formula	space group	measured	functional	result
SrCaCrNbO6	Pc	-	r2SCAN+U	electron mass (along b) 1.3 m_e; electron mass (along a) 1.3 m_e; electron mass (normal to the ab plane) 2.5 m_e
orthorhombic silver cobalt platinum oxide AgCoPtO₄	Imma	-	r2SCAN+U	electron mass (along a) 1.1 m_e; electron mass (along b) 1.1 m_e; electron mass (along c) 1.4 m_e
tetragonal potassium thallium indium telluride KTlIn₂Te₄	I422	-	r2SCAN+rVV10	electron mass (in the ab plane) 0.48 m_e; electron mass (along c) 0.17 m_e
CrMoO4	Cmmm	-	r2SCAN+U	electron mass (along a) 0.35 m_e; electron mass (along c) 0.48 m_e
trigonal sodium aluminum tin oxide Na₂Al₂SnO₆	P3̄1m	-	r2SCAN	electron mass (in the ab plane) 0.40 m_e; electron mass (along c) 0.53 m_e
trigonal rubidium lithium gallium chloride Rb₂LiGaCl₆	P3̄m1	-	r2SCAN+rVV10	electron mass (in the ab plane) 0.58 m_e; electron mass (along c) 2.4 m_e
tetragonal SrCa₂PN	P4/mmm	-	r2SCAN	electron mass (in the ab plane) 0.74 m_e; electron mass (along c) 0.13 m_e
orthorhombic BiGa(SeO₃)₃	P2₁2₁2₁	-	r2SCAN	electron mass (along b) 2.1 m_e; electron mass (along c) 3.0 m_e; electron mass (along a) 8.6 m_e
triclinic Te₂S₃Cl	P1̄	-	r2SCAN+rVV10	electron mass (at 6° from [101]) 0.26 m_e; electron mass (at 18° from the normal to the ac plane) 0.79 m_e; electron mass (at 23° from [10−1]) 4.5 m_e
monoclinic rubidium samarium thulium sulfide Rb₂SmTmS₄	P2/m	-	r2SCAN+rVV10	electron mass (along b) 0.47 m_e; electron mass (at 8° from the normal to the bc plane) 0.55 m_e; electron mass (at 8° from c) 0.71 m_e
PtScTaO6	P42nm	-	r2SCAN	electron mass (in the ab plane) 0.69 m_e; electron mass (along c) 0.75 m_e
Na3NiCo3O8	R-3m	-	r2SCAN+U	electron mass (in the ab plane) 1.2 m_e; electron mass (along c) 2.3 m_e
monoclinic rubidium sodium thallium chloride RbNa₂Tl₃Cl₆	C2/m	-	r2SCAN+rVV10	electron mass (along b) 0.66 m_e; electron mass (along c) 1.1 m_e; electron mass (normal to the bc plane) 9.6 m_e
rhombohedral rubidium neptunium plutonium sulfide Rb₄NpPu₃S₈	R3̄m	-	r2SCAN+rVV10	electron mass (in the ab plane) 8.8 m_e
monoclinic calcium bismuth oxide CaBiO₃	P2₁/c	-	r2SCAN	electron mass (at 14° from the normal to the bc plane) 0.42 m_e; electron mass (along b) 0.60 m_e; electron mass (at 14° from c) 1.3 m_e
Na3Mg2WO6	C2/m	-	r2SCAN+U	electron mass (along a) 2.0 m_e; electron mass (along b) 8.7 m_e; electron mass (normal to the ab plane) 39 m_e
tetragonal tin oxide SnO₂	I4/m	SnO2 (P42/mnm): electron mass 0.3 m_e (in the basal plane, directional mass); SnO2 (rutile, P42/mnm): electron mass 0.234 m_e (single crystal, 7e+15 carriers per cm³, along c)	r2SCAN	electron mass (in the ab plane) 0.36 m_e; electron mass (along c) 0.27 m_e
monoclinic C₄₂H₂₂N₈O₂	C2	-	r2SCAN+rVV10	electron mass (along c) 1.8 m_e; electron mass (along b) 2.5 m_e
marcasite-type FeSe₂	-	-	r2SCAN	electron mass (along b) 1.2 m_e; electron mass (along a) 1.6 m_e; electron mass (along c) 2.2 m_e
rhombohedral Cs₄KLiGa₂F₁₂	R3̄m	-	r2SCAN	electron mass (in the ab plane) 0.51 m_e; electron mass (along c) 0.48 m_e
monoclinic potassium dysprosium yttrium sulfide K₃DyY₂S₆	C2/m	-	r2SCAN+rVV10	electron mass (along a) 0.51 m_e; electron mass (along b) 0.51 m_e; electron mass (normal to the ab plane) 0.72 m_e
triclinic C₁₀H₁₂AgN₇O₃	P1̄	-	r2SCAN+rVV10	electron mass (at 15° from [1−10]) 25 m_e
monoclinic C₄H₁₄MgN₂O₁₀P₂	P2₁	-	r2SCAN+rVV10	electron mass (along b) 18 m_e; electron mass (normal to the bc plane) 26 m_e
orthorhombic Ag₂CuIBr₂	Cmc2₁	-	r2SCAN+rVV10	electron mass (along c) 0.20 m_e; electron mass (along b) 0.21 m_e; electron mass (along a) 0.22 m_e